Crystal & Symmetry & System & Theory & Remark & Result \\
\hline
C1 Si1 & F-43m & Si-site Ti in the core of the 90° Si-core Shockley partial, Burgers vector 1/6⟨112⟩, line along ⟨110⟩, glide plane (111), core structure: glide set, with the double-period reconstruction, one defect per 12.3 Å of line & DFT (r2SCAN) & this method missed its lab check in Si & binding energy to the dislocation (positive if they attract, Fermi level 0.52 eV above the valence band) 1.24 eV; binding energy to the dislocation (positive if they attract, Fermi level 1.72 eV above the valence band) 0.83 eV \\
In1 P1 & F-43m & copper on the indium sublattice at the P-core 30° Shockley partial dislocation, Burgers vector 1/6⟨112⟩, line along ⟨110⟩, glide plane (111), core structure: glide set, with its core atoms paired along the line, one defect per 16.7 Å of line & HSE06 on r²SCAN geometries & the same calculation in r2SCAN missed its lab check in Si; includes the potential of a charged line, which depends on the cell & binding energy to the dislocation (positive if they attract, Fermi level at mid-gap, charge -1 at the core and -2 in the bulk) 0.67 eV; binding energy to the dislocation (positive if they attract, charge -1) 0.70 eV; binding energy to the dislocation (positive if they attract, charge -2) 0.48 eV \\
As1 Ga1 & F-43m & Be on the Ga sublattice at the As-terminated core of the Frank partial dislocation of vacancy character, Burgers vector 1/3⟨111⟩, line along ⟨110⟩, fault plane (111), lowest core structure found, one defect per 16.0 Å of line & DFT (r2SCAN) & this method missed its lab check in Si; includes the potential of a charged line, which depends on the cell & binding energy to the dislocation (positive if they attract, Fermi level 0.09 eV above the valence band) 0.66 eV; binding energy to the dislocation (positive if they attract, Fermi level 0.85 eV above the valence band) 0.04 eV \\
Ge & Fd-3m & silver interstitial at the 30° Shockley partial, Burgers vector 1/6⟨112⟩, line along ⟨110⟩, glide plane (111), core structure: glide set, with its core atoms paired along the line, one defect per 16.1 Å of line & DFT (r2SCAN) & this method missed its lab check in Si & binding energy to the dislocation (positive if they attract, Fermi level 0.09 eV above the valence band) 1.15 eV; binding energy to the dislocation (positive if they attract, Fermi level 0.23 eV above the valence band) 1.15 eV \\
Al1 N1 & P6$_{3}$mc & P_N at an a-type edge threading dislocation, Burgers vector 1/3⟨11-20⟩, line along [0001], glide plane (1-100), core structure: 4 ring, one defect per 10.0 Å of line & DFT (r2SCAN) & this method missed its lab check in Si; the clean core has a lower form, which was corrected for; the core shifts or is rebuilt, so it depends on the defects' spacing & binding energy to the dislocation (positive if they attract, charge 0) 3.90 eV; binding energy to the dislocation (positive if they attract, charge +1) 4.19 eV \\
Si & Fd-3m & interstitial Be at the Frank partial of interstitial type, Burgers vector 1/3⟨111⟩, line along ⟨110⟩, fault plane (111), core structure: 5/7 ring, with every atom fourfold, one defect per 15.4 Å of line & HSE06 on r²SCAN geometries & the same calculation in r2SCAN missed its lab check & binding energy to the dislocation (positive if they attract, Fermi level 0.19 eV above the valence band) 0.90 eV; binding energy to the dislocation (positive if they attract, Fermi level 0.8 eV above the valence band) 1.46 eV \\
Ta & Im-3m & mixed 1/2⟨111⟩ dislocation (character angle 71°) with an S interstitial, Burgers vector 1/2⟨111⟩, line along ⟨111⟩, glide plane (110), one defect per 8.5 Å of line & DFT (PBEsol) & the same calculation in r2SCAN missed its lab check & binding energy to the dislocation (positive if they attract) 1.59 eV \\
C & Fd-3m & B on C's site at the perfect 60° dislocation, Burgers vector 1/2⟨110⟩, line along ⟨110⟩, glide plane (111), core structure: glide set, with a 5/7 ring and its core atoms paired along the line, one defect per 10.1 Å of line & HSE06 on r²SCAN geometries & the same calculation in r2SCAN missed its lab check in Si & binding energy to the dislocation (positive if they attract, Fermi level 0.05 eV above the valence band) 1.43 eV; binding energy to the dislocation (positive if they attract, Fermi level 4.3 eV above the valence band) 1.43 eV \\